DFT results

r²SCAN+rVV10//rev-vdW-DF2 predicts that the reaction cyclo[CH(CH3)CH2CH2CH2CH2]* → cyclo[C(CH3)CH2CH2CH2CH2]* + H* on Rh(111) (remark: not checked against measurements; the slab's lower magnetic state isn't used) has a reaction energy relative to isolated adsorbed species, without coadsorbate interactions of -0.07 eV.

optB88-vdW//r²SCAN+rVV10 predicts that the reaction SiH2(NEt2)2 → SiH(NEt2)2* + H* (SiH2(NEt2)2 = bis(diethylamino)silane) at a full inhibitor layer of (dimethylamino)trimethylsilane (bound by SiMe3(NMe2) → SiC5H14N* + ½ H2; 1.9 per nm²) on clean Ru(0001) surface (cell footprint 1.57 nm²) (remark: not checked against measurements; the inhibitors move aside, over an unknown barrier) has an adsorbed-product state energy with respect to the isolated reactants of -1.42 eV.

r²SCAN+rVV10//rev-vdW-DF2 predicts that the reaction WI3* → WI2* + I* on W(110) (remark: this method puts whole depositions too far uphill; a bond is so stretched that an adsorbate may be little more than its pieces) has a reaction energy relative to isolated adsorbed species, without coadsorbate interactions of -0.46 eV.

rev-vdW-DF2 predicts that CH3C* dissociation to CH2C* and H* on C54-phase TiSi2(131) with mixed Si/Ti termination (indexed with a < b < c) (remark: not checked against measurements) has a reaction energy relative to isolated adsorbed species, without coadsorbate interactions of 0.15 eV.

optB88-vdW//r²SCAN+rVV10 gives the reaction BuPO3H2 → O2P(OH)Bu* + H* (by O-H scission; BuPO3H2 = butylphosphonic acid) on clean Mo(110) surface (cell footprint 1.12 nm²) (remark: not checked against measurements) a reaction energy to the adsorbed products relative to the separated reactants (annealed surface) of -3.57 eV.

r²SCAN+rVV10 gives the reaction [CH3O]* + Ru(EtCp)(dmpd) → dmpd* + [CH3O]Ru(EtCp) (Ru(EtCp)(dmpd) = (2,4-dimethylpentadienyl)(ethylcyclopentadienyl)ruthenium) at a full inhibitor layer of trimethoxy(propyl)silane (bound by Si(nPr)(OMe)3 → SiC5H13O2* + CH3O*; 1.7 per nm²), less one molecule per cell, on bare TiN(100) (1.78 nm² cell) (remark: not checked against measurements) a net reaction energy with reactants and products at infinite separation of 1.95 eV.

HSE06-D3(BJ)//r²SCAN+rVV10 with a ωB97M-V cluster correction predicts that the etch step (*Si)SiH3 + *Ge-H → *Si + *Ge + SiH4(g) (SiH4 leaving, with a neighbour's H; once the site has reacted with 2 H2) on hydrogen-passivated Si0.5Ge0.5(100)-2×1 surface with a single H bonded to every dimer atom (reactant geometry at the Si center: r(Si-H) = 1.48, 1.48, 1.49 Å, r(Si-Si) = 2.35 Å, the 2.35 Å bond dissociates, in-plane cell area 1.22 nm²) (remark: not checked against measurements; may include the relief of strain in an etched pit; one random arrangement of the alloy) has a reaction energy (to the adsorbed products, before desorption) of 1.45 eV.

RPBE//rev-vdW-DF2 gives the reaction Ir(CH3C(O)CHC(CH2)O)(acac)* → Ir(acac)* + CH3C(O)CHC(CH2)O* on Si-terminated IrSi(011) (axes b < a < c) (acac: acetylacetonate) (remark: this method puts whole depositions too far uphill) a reaction energy relative to isolated adsorbed species, without coadsorbate interactions of -0.72 eV.

optB88-vdW//r²SCAN+rVV10 gives the reaction [C7H17NO2Si]H* + MoCl5 → [C7H17NO2Si]MoCl4* + HCl at a full inhibitor layer of (3-aminopropyl)triethoxysilane (bound by APTES + H* → SiC7H18NO2* + C2H6O; 1.4 per nm²) on amorphous SiO2 with 4.1 OH per nm² (1.45 nm² cell) (remark: not checked against measurements; one patch of a glass that a learned potential made; the separated products may be too high; the slab has a lower form) a net reaction energy with reactants and products at infinite separation of -0.42 eV.

RPBE//rev-vdW-DF2 predicts that the reaction MoOCl4* → MoCl4* + O* on Si-terminated tetragonal MoSi2(112) (remark: this method puts whole depositions too far uphill; the surface itself rearranges) has a reaction energy relative to isolated adsorbed species, without coadsorbate interactions of -0.08 eV.

r²SCAN+rVV10//rev-vdW-DF2 predicts that the elementary step cyclo[CCCHCHCHCH]* + O* -> cyclo[CCCCHCHCH]* + OH* on the Ir(211) surface (remark: not checked against measurements) has a reaction energy relative to isolated adsorbed species, without coadsorbate interactions of 0.18 eV.

rev-vdW-DF2 predicts that cleavage of hydrogen from surface-bound H2O, with OH and H both staying adsorbed, on NbSi2(10-12) terminated by silicon (remark: not checked against measurements) has a reaction energy relative to isolated adsorbed species, without coadsorbate interactions of -1.24 eV.